Computed values

| formula | symmetry | functional | magnetic moment [μ_B/atom] |
|---|---|---|---|
| YMgGa | No. 129 | PBE | 0.0 |
| NaNi3O6 | Cm | r2SCAN+U | 0.1 |